bare rutile SnO2(110), ordered monolayer of the carboxylic acid C5H10O2 (R-COOH → RCOO* + H*, R = butyl, H* on a surface anion), 3.11 molecules per nm², 2 per cell; r²SCAN+rVV10 on rev-vdW-DF2 geometries (remark: this kind of calculation missed its lab check; sensitive to the slab's thickness; such changes were mostly too negative); WF shift vs. uncoated substrate (flat-band vacuum-level step): -1.82 eV
unmodified iridium (111), ordered monolayer of the alkyne C12H5F17 (R-C≡CH → RCC* + ½ H2, R = 1H,1H,2H,2H-perfluorodecyl), 2-molecule cell, 3.14 molecules/nm²; r²SCAN+rVV10 on rev-vdW-DF2 geometries (remark: this kind of calculation missed its lab check; such changes were mostly too negative); work function difference (coated minus uncoated): -0.47 eV